Computed values

Q: What does r2SCAN meta-GGA give for Re on Ru's site at the top of the slip by 1/3[-12-10] on (10-10) in Ru (P63/mmc)?
A: The Q_Bader(Re), site nearest the fault plane is 0.32 e, the distance between rhenium and its closest atom, for Re on the site nearest the fault plane is 2.556 angstrom, the QTAIM charge of Re at a site remote from the fault is 0.35 e, the shortest interatomic distance to Re at a site far from the fault is 2.641 angstrom and the relaxation volume far from the fault is 1.1 Å³.

Task: estimate the HSE06 (partly with r²SCAN force constants) + T-matrix and Boltzmann transport result for P substituting for O in c-diindium trioxide (charge state +1, off-center P, free-carrier scattering neglected) (remark: the same calculation in r2SCAN missed its lab check on dopants that give free carriers; the defect's scattering is probably a little low).
Answer: 300 K lattice thermal conductivity at a defect density of 1E17 cm-3 12.8 W/(m K), κ_lat(300 K) at a defect concentration of 1×10¹⁸ cm⁻³ 12.7 W/(m K), κL at 300 K with 1 × 10¹⁹ defects/cm³ 12.4 W/(m K), κph (T = 300 K, N_def = 1 × 10²⁰ cm⁻³) 10.2 W/(m K) and lattice thermal conductivity at 300 K for a defect concentration of 1 × 10²¹ cm⁻³ 5.81 W/(m K)

Q: What does harmonic transition-state theory on RPBE//rev-vdW-DF2 give for SiCl2I2* → SiCl2I* + I* on the Si/Ti-terminated C54-TiSi2(131) surface (lattice parameters a < b < c) (remark: it probably has a faster way to split)?
A: The log10 of the backward rate constant in site⁻¹ s⁻¹ at 300 °C and unit coverages is -0.8 and the log10 of the reactive sticking probability at 300 °C is 0.0.

Q: What does RPBE//rev-vdW-DF2 give for the dissociation of adsorbed Sc(CH3NC(CH3)NCH2) into adsorbed Sc and adsorbed CH3NC(CH3)NCH2 on Al/Sc-terminated Al3Sc(111) (remark: this method puts whole depositions too far uphill)?
A: The ΔE_rxn (species adsorbed separately) is 1.03 eV.

Q: What does rev-vdW-DF2//r²SCAN+rVV10 give for the etch step (*Si)3SiCl + Cl(g) → (*Si)2SiCl2 + *Si• (Cl• breaking the Si-Si back bond) on Si(111) capped by a monolayer of Cl, one on each topmost Si (1.15 nm² slab cell) (remark: r2SCAN+rVV10 missed its lab check on barriers; its electronic state is in doubt; semilocal DFT tends to lower or remove radicals' barriers; the etchant has already bound at the start; the saddle covers only part of the step; the saddle may be that of another motion)?
A: The activation energy of the reverse reaction is -0.05 eV.

Task: estimate the HSE06 on r²SCAN+rVV10 geometries result for a freestanding (001)-oriented HfO2 thin film 6 cation layers thick, cut from the ferroelectric orthorhombic Pca2_1 phase (polar axis ∥ c, H2O adsorbed on both sides (1 per side per 26 Å² cell), the positive side losing 1 H⁺ per cell to the negative side) (remark: not checked against measurements).
Answer: surface energy per unit area (mean of both faces, relative to the crystal and free H2O at 0 K) 0.7 J/m^2, E − E_ref (ref.: bulk monoclinic P21/c with isolated H2O at 0 K) 270.8 meV per cation and total energy of the corresponding bulk phase relative to the bulk m-phase (P21/c) 72.4 meV per cation

Q: What does DD-PBE0 on HSE06 geometries give for a defect pair of Al substituting for Si and a N-site vacancy in Si2N2O (disilicon dinitride oxide) (Cmc2_1) (charge -1, spin 1/2, about C1 symmetry, nucleus: Si with 1 O at 1.63 Å and 3 N at 1.70 to 1.72 Å, 5.81 Å from the atom with the most spin)?
A: The Voronoi atomic spin population ρ is 0.010 electrons.

Q: What does PBEsol ΔSCF on r²SCAN geometries give for a vacancy of Si next to interstitial H in 4H-SiC (P63mc) (4H polytype, charge -3, on the Si site with 4 C at 1.88 to 1.89 Å, atom: C with 1 H at 1.10 Å and 3 Si at 1.85 to 1.87 Å, 1.1 Å from the defect) (remark: such values missed their lab check; it made C-H's shift too negative)?
A: The C 1s BE shift referenced to the same crystallographic site in the pristine host is -1.35 eV and the C 1s core-level binding energy shift relative to the average over C sites in the perfect crystal is -1.38 eV.

Task: estimate the rev-vdW-DF2//r²SCAN+rVV10 result for Y(EtCp)3 adsorbed on α-cristobalite SiO2(101) with 4.9 single silanols per nm² (molecularly adsorbed at 0.61 per nm²) (remark: the same calculation in r2SCAN+rVV10 missed its lab check).
Answer: energy of adsorption, negative when adsorption is favorable -1.15 eV

Task: estimate the PBEsol (partly with r²SCAN force constants) + T-matrix and Boltzmann transport result for interstitial B in MgO (Fm-3m) (charge +3, no free-carrier scattering, 1e20 defects/cm³) (remark: the same calculation in r2SCAN missed its lab check on dopants that give free carriers; the defect's scattering is probably a little low).
Answer: mean inverse phonon lifetime at 2 THz from defect-induced force-constant changes alone 8.1 ns⁻¹, mean inverse phonon lifetime at 3 THz from defect-induced force-constant changes alone 40 ns⁻¹, mean inverse phonon lifetime at 4 THz from defect-induced force-constant changes alone 110 ns⁻¹, mean inverse phonon lifetime at 6 THz from defect-induced force-constant changes alone 250 ns⁻¹, mean inverse phonon lifetime at 8 THz from defect-induced force-constant changes alone 230 ns⁻¹ and mean inverse phonon lifetime at 12 THz from defect-induced force-constant changes alone 300 ns⁻¹

Q: What does PBEsol (partly with r²SCAN force constants) + T-matrix and Boltzmann transport give for Li substituting for In in cubic indium monophosphide (F-43m) (q = -2, n_def = 1 × 10²⁰ cm⁻³, no scattering by free carriers) (remark: the same calculation in r2SCAN missed its lab check on dopants that give free carriers; the change in the bonds probably reaches beyond the atoms calculated)?
A: The lattice thermal conductivity at 300 K with defect scattering from the mass difference only is 28.4 W/(m K).

Q: What does PBE0-D3(BJ)//ωB97X-D3(BJ) give for the gas-phase ion-pair formation e⁻ + Hguan → (CH3)2CHNHC(N(CH3)2)NC(CH3)2⁺ + H⁻ + e⁻ (parent molecule: N,N'-diisopropyl-N'',N''-dimethylguanidine) (remark: not checked against measurements)?
A: The 0 K thermochemical threshold energy is 7.24 eV.

Q: What does r²SCAN+rVV10//rev-vdW-DF2 give for AlHI* → AlH* + I* on Al/Ir-terminated IrAl(110) (remark: this method puts whole depositions too far uphill; a bond is so stretched that an adsorbate may be little more than its pieces)?
A: The ΔE_rxn (species adsorbed separately) is 0.24 eV.

Task: estimate the one-shot HSE06 on r²SCAN+rVV10 orbitals and geometries result for an unsupported slab model of β-Ga2O3(-201) built from 6 cation layers of the C2/m crystal (2 HCl adsorbed per side per 45 Å², (2×1) surface unit cell, indices of the 12.2 × 3.0 × 5.8 Å bulk cell) (remark: not checked against measurements; sensitive to the arrangement of H; the k-mesh can miss a band edge).
Answer: electron affinity E_vac − EC (bulk EC, avg. of both faces) 5.41 eV

Q: What does r²SCAN-D4/SMD//B3LYP-D4 give for the aqueous reaction CH3C(O)OOH + H13FSi9 (SMILES F[Si]12[SiH2][SiH]3[SiH2][SiH]([SiH2][SiH]1[SiH2]3)[SiH2]2) → CH3COOH + H13FOSi9 (SMILES F[Si]12O[SiH2][SiH]3[SiH2][SiH]([SiH2][SiH]1[SiH2]3)[SiH2]2) (in pure water, 1 M undissociated molecules, continuum solvation only) (remark: checked against only a few measurements)?
A: The reaction Gibbs energy ΔrG at 25 °C is -491.6 kJ/mol.

Q: What does r²SCAN+rVV10 give for wurtzite Al0.83Sc0.17N doped with 33.3% Ga on the cation sites (stress-free, single Al24Ga16Sc8N48 special quasirandom structure, lowest-barrier path found without constraints for polarization reversal in 48 formula units) (remark: not checked against measurements)?
A: The transition-state energy for polarization switching, relative to the initial polar state is 94.3 meV per formula unit.

Q: What does RPBE//rev-vdW-DF2 give for the reaction Al(CH3)3* → Al(CH3)2* + CH3* on Al-terminated θ-CuAl2(001) precovered with 2.2 dmap per nm² (1.83 nm² cell, dmap: 1-dimethylamino-2-propoxide) (remark: the surface itself rearranges; the layer rearranges into a higher form than its reference, and a lower one may exist; getting through the layer probably has a higher barrier; it binds differently on the clean surface; the clean surface's cell may differ in width)?
A: The ΔETS relative to the clean surface (gas-phase reference for both) is 0.96 eV.

Q: What does r²SCAN-D4/SMD//B3LYP-D4 give for the aqueous reaction HF + GeH(GeH3)(SiH3)2 → GeHF(SiH3)2 + GeH4 (undissociated molecules at 1 mol/L in pure water, no explicit solvent) (remark: checked against only a few measurements; the continuum hydrates HF too weakly)?
A: The reaction Gibbs energy ΔrG at 25 °C is -9.9 kJ/mol.

Q: What does harmonic transition-state theory on RPBE//rev-vdW-DF2 give for AlH(CH3)2(ads) → AlH(CH3)(ads) + CH3(ads) on γ-TiAl(110) with Al termination (remark: only an estimate, as no saddle converged)?
A: The log10 k_fwd (s⁻¹) at 200 °C is 9.9, the log10 k_fwd (s⁻¹) at 300 °C is 10.4, the log10 k_fwd (s⁻¹) at 400 °C is 10.8, the log10 of the backward rate constant in site⁻¹ s⁻¹ at 300 °C and unit coverages is 8.2 and the log10 of the reactive sticking probability at 300 °C is -0.6.

Task: estimate the rev-vdW-DF2 result for the reaction Mo(CH2CHCH2)Cp(CO)2(g) + 9 O2(g) → Mo(s) + 10 CO2(g) + 5 H2(g) (remark: this method missed its lab check, putting depositions too far uphill).
Answer: reaction energy (electronic) -36.32 eV, reaction Gibbs energy at 200 °C with all gaseous species at partial pressures of 1 bar -39.47 eV, reaction Gibbs energy at 300 °C with all gaseous species at partial pressures of 1 bar -40.00 eV and reaction Gibbs energy at 400 °C with all gaseous species at partial pressures of 1 bar -40.55 eV

Q: What does B2GP-PLYP-D3(BJ)//ωB97X-D3(BJ) give for the gas-phase dissociative ionization e⁻ + InMe2I → InMeI⁺ + CH3 + 2 e⁻ (remark: not checked against measurements)?
A: The 0 K thermochemical threshold energy is 9.15 eV.

Task: estimate the r²SCAN (VASP) result for Tl substituting for Ga at the (110) antiphase boundary in GaAs (gallium monoarsenide) (F-43m) (with an in-plane translation away from the ideal structure, q = 0).
Answer: relaxation volume far from the fault 12.9 Å³

Task: estimate the GGA-PBEsol result for cation-deficient wurtzite Zn0.67Mg0.33O with 2.08% of cation sites vacant to compensate Sc on 4.17% of cation sites (fully relaxed, single Zn29Mg16Sc2O48 SQS, single domain) (remark: not checked against measurements; functionals disagree widely).
Answer: piezoelectric stress coefficient e33 1.90 C/m²

Q: What does r²SCAN+rVV10 give for the reaction [C2H5O]* + Hf(MeCp)2Me(OMe) → Me* + [C2H5O]Hf(MeCp)2(OMe) (Hf(MeCp)2Me(OMe) = methoxo(methyl)bis(methylcyclopentadienyl)hafnium) at a full inhibitor layer of ethanol (bound by EtOH → C2H5O* + ½ H2; 6.7 per nm²) on bare W(110) (1.48 nm² cell) (remark: not checked against measurements; a higher saddle may lie on the way; an inhibitor lifts off the surface, over an unknown barrier; includes a rearrangement of the surface; the top may be a constrained point on the way into the layer)?
A: The ETS relative to the separated reactants is 2.42 eV.